Computed values

Q: What does HSE06 hybrid DFT give for the neutral Cu interstitial in F₆GaNaSn (space group No. 149) (27-atom simulation cell)?
A: The largest displacement of a host atom is 0.966 Å.

Q: What does r2SCAN meta-GGA give for a neutral Bi self-interstitial in BiInSe₂ (space group No. 160) (28-atom simulation cell)?
A: The largest displacement of a host atom is 2.236 Å.

Task: estimate the r2SCAN meta-GGA result for the neutral C interstitial in Hf₂Sb₃Sn (space group No. 115) (24-atom simulation cell).
Answer: largest displacement of a host atom 0.169 Å

Q: What does r2SCAN meta-GGA give for a neutral Cs interstitial in Cs2GeP2 (space group Ibam) (30-atom cell)?
A: The largest displacement of a host atom is 0.728 Å.

Q: What does r2SCAN meta-GGA give for a neutral In interstitial in Mg14InBi (space group P-6m2) (48-atom cell)?
A: The largest displacement of a host atom is 1.232 Å.

Q: What does r2SCAN meta-GGA give for a neutral Te self-interstitial in Se₃TeZn₄ (space group No. 121) (32-atom simulation cell)?
A: The largest displacement of a host atom is 1.365 Å.

Task: estimate the r2SCAN meta-GGA result for the neutral Ar interstitial in As₃CsMg₂Zn₂ (space group No. 115) (32-atom simulation cell).
Answer: largest displacement of a host atom 1.149 Å

Task: estimate the r2SCAN meta-GGA result for a neutral Hg self-interstitial in Cd₅Hg₃Se₆Te₂ (space group No. 1) (32-atom simulation cell).
Answer: largest displacement of a host atom 0.265 Å

Task: estimate the r2SCAN meta-GGA result for a neutral Ti self-interstitial in Hf₂N₃Ti₂ (space group No. 2) (35-atom simulation cell).
Answer: largest displacement of a host atom 0.332 Å

Q: What does r2SCAN meta-GGA give for a neutral O vacancy (site 2 of 4) in NaNbO3 (space group Pmc21) (40-atom cell)?
A: The largest displacement of a host atom is 0.237 Å.

Q: What does r2SCAN meta-GGA give for a neutral B-site vacancy (site 2 of 5) in As₂B₅InN₄ (space group No. 8) (36-atom simulation cell)?
A: The largest displacement of a host atom is 0.705 Å.

Q: What does r2SCAN meta-GGA give for the neutral H interstitial in Cd₆O₈Sn (space group No. 225) (30-atom simulation cell)?
A: The largest displacement of a host atom is 0.541 Å.

Task: estimate the r2SCAN meta-GGA result for the neutral O interstitial in Bi₄Ca₂MgZn (space group No. 119) (32-atom simulation cell).
Answer: largest displacement of a host atom 0.663 Å

Task: estimate the GGA-PBEsol result for the neutral O interstitial in C₅MoTiZr₃ (space group No. 8) (30-atom simulation cell).
Answer: largest displacement of a host atom 0.301 Å

Task: estimate the r2SCAN meta-GGA result for the neutral Li interstitial in Mg₃O₄V (space group No. 13) (32-atom simulation cell).
Answer: largest displacement of a host atom 0.250 Å

Q: What does HSE06 hybrid DFT give for a neutral F self-interstitial in CsF₆LaPb (space group No. 143) (27-atom simulation cell)?
A: The largest displacement of a host atom is 1.020 Å.

Q: What does r2SCAN meta-GGA give for a neutral Ga self-interstitial in GaMg₁₄Sn (space group No. 123) (32-atom simulation cell)?
A: The largest displacement of a host atom is 1.188 Å.

Q: What does r2SCAN meta-GGA give for a neutral Zr self-interstitial in S₈SnZr₄ (space group No. 166) (26-atom simulation cell)?
A: The largest displacement of a host atom is 0.345 Å.

Task: estimate the r2SCAN meta-GGA result for the neutral C interstitial in Ba₂O₆RuTa (space group No. 123) (30-atom simulation cell).
Answer: largest displacement of a host atom 1.170 Å

Task: estimate the r2SCAN meta-GGA result for the neutral B interstitial in molybdenum mononitride (MoN) (space group No. 221) (24-atom simulation cell).
Answer: largest displacement of a host atom 0.243 Å

Task: estimate the r2SCAN meta-GGA result for a neutral O vacancy (site 1 of 6) in Sr4Hf3TiO12 (space group P-1) (40-atom cell).
Answer: largest displacement of a host atom 0.122 Å

Task: estimate the r2SCAN meta-GGA result for the neutral N interstitial in CaSr₃Zn₂ (space group No. 123) (24-atom simulation cell).
Answer: largest displacement of a host atom 0.374 Å

Q: What does r2SCAN+rVV10 give for a neutral Mo self-interstitial in Mo₃S₆Te₂W (space group No. 187) (36-atom simulation cell) (remark: doubtful: the cells may differ in a second way, such as a distortion that only some of them made, so their differences needn't come from the stated change)?
A: The largest displacement of a host atom is 1.477 Å.

Task: estimate the r2SCAN meta-GGA result for a neutral Li interstitial in RaWF6 (space group R-3m) (24-atom cell).
Answer: largest displacement of a host atom 0.440 Å

Task: estimate the r2SCAN meta-GGA result for a neutral B interstitial in CaRh6Ge3Sb (space group P-6m2) (33-atom cell).
Answer: largest displacement of a host atom 0.330 Å

Task: estimate the GGA-PBEsol result for a neutral Al-site vacancy (next to 3 N) in AlAsGaN (space group No. 8) (36-atom simulation cell).
Answer: largest displacement of a host atom 0.425 Å

Q: What does r2SCAN+D3(BJ) give for a neutral B-site vacancy in AlBNP (space group No. 160) (64-atom simulation cell)?
A: The largest displacement of a host atom is 0.240 Å.

Task: estimate the r2SCAN meta-GGA result for a neutral Mo-site vacancy in Al₄MoTi (space group No. 119) (48-atom simulation cell) (remark: doubtful: the cells may differ in a second way, such as a distortion that only some of them made, so their differences needn't come from the stated change).
Answer: largest displacement of a host atom 0.134 Å

Task: estimate the r2SCAN meta-GGA result for the neutral Li interstitial in GaN₈ScY₆ (space group No. 10) (32-atom simulation cell) (remark: doubtful: a reported test of magnetic order or of stability may not show what is said of it).
Answer: largest displacement of a host atom 1.018 Å

Q: What does r2SCAN meta-GGA give for the neutral Li interstitial in Pb₄S₃Se (space group No. 2) (32-atom simulation cell)?
A: The largest displacement of a host atom is 0.344 Å.

Q: What does r2SCAN meta-GGA give for the neutral C interstitial in Cu₂ScZn₁₀ (space group No. 2) (26-atom simulation cell)?
A: The largest displacement of a host atom is 0.223 Å.

Task: estimate the GGA-PBEsol result for a neutral Li interstitial in RbMnI3 (space group P-1) (30-atom cell).
Answer: largest displacement of a host atom 0.794 Å